rev-vdW-DF2 predicts that the CH3NCH/Rh(111) adsorption system has a shortest adsorbate-to-substrate C–Rh bond distance of 1.98 Å, a shortest adsorbate-to-substrate N–Rh bond distance of 2.05 Å, a r(C–H) within the adsorbate of 1.10 Å and a maximum C-N bond length within the adsorbate of 1.47 Å.